DFT results

crystal; case; theory; remark; density of states within about 0.2 eV of the Fermi level [states/eV per atom]
Ca-Ni-In compound CaNiIn2; (001) surface slab, roughly 8 Å in thickness, outermost In sites occupied by Al; GGA-PBEsol; doubtful; 0.578